{"compound": "Sr2PdSn2O8", "space_group": "C2/m", "method": "r²SCAN", "ΔE_hull [meV per atom]": 0.0, "cohesive energy per atom [eV atom⁻¹]": 4.87, "ρ_calc [g/cm^3]": 5.70, "heat of formation with spin-orbit effects included [eV atom⁻¹]": -2.026}
{"compound": "CaLa2O6Ti", "space_group": "P2_1/c, No. 14", "method": "r²SCAN", "square root of the per-axis mean-square displacement (MSD) of Ca at 298 K [Å]": 0.071, "square root of the per-axis mean-square displacement (MSD) of La at 298 K [Å]": 0.079, "square root of the per-axis mean-square displacement (MSD) of Ti at 298 K [Å]": 0.067, "square root of the per-axis mean-square displacement (MSD) of O at 298 K [Å]": 0.090}
{"compound": "Hg5STe4", "space_group": "R3m, No. 160", "method": "r²SCAN+rVV10", "cell volume per atom [Å³ per atom]": 32.8}
{"compound": "monoclinic AlNbO4", "system": "niobium 3d core state, reference: niobium, in space group 229", "method": "r²SCAN", "binding energy below the valence band edge [eV]": 204.62, "XPS binding energy shift [eV]": 2.32, "initial-state term of the binding energy shift ΔEB [eV]": 0.23, "final-state relaxation component of ΔBE [eV]": 2.09}
{"compound": "BaGa2O4", "space_group": "Ama2, No. 40", "method": "r²SCAN", "F_vib including zero-point energy at 50 K [meV per atom]": 61, "F_vib including zero-point energy at 100 K [meV per atom]": 58, "F_vib including zero-point energy at 200 K [meV per atom]": 45, "F_vib including zero-point energy at 298 K [meV per atom]": 24, "F_vib including zero-point energy at 600 K [meV per atom]": -77, "F_vib including zero-point energy at 1000 K [meV per atom]": -266}
{"compound": "SrCaMgP2", "space_group": "Cmc21", "system": "at 300 K", "method": "r²SCAN+rVV10", "κL along a in a single 100 nm grain [W m-1 K-1]": 3.1, "grain-interior phonon thermal conductivity parallel to b at 100 nm grain size [W m-1 K-1]": 1.6, "intragrain lattice thermal conductivity along c for a grain size of 100 nm [W m-1 K-1]": 2.4}
{"compound": "Ca2CrNbO6", "space_group": "P21/c", "method": "r²SCAN+U", "average on-site IFC (Ca) [N/m]": 119, "average on-site IFC (Cr) [N/m]": 351, "average on-site IFC (Nb) [N/m]": 481, "average on-site IFC (O) [N/m]": 203}
{"compound": "Ba6Lu2W3O18", "space_group": "R-3m", "system": "at 300 K", "method": "r²SCAN", "κL [W m-1 K-1]": 2.5, "kL (no isotope scattering) [W m-1 K-1]": 2.5, "phonon thermal conductivity κph in grains of size 100 nm [W m-1 K-1]": 2.1, "lattice contribution to the thermal diffusivity [mm²/s]": 1.1, "CV per unit volume [MJ/(m³ K)]": 2.31, "heat-capacity-weighted anharmonic linewidth (% of frequency)": 2.2}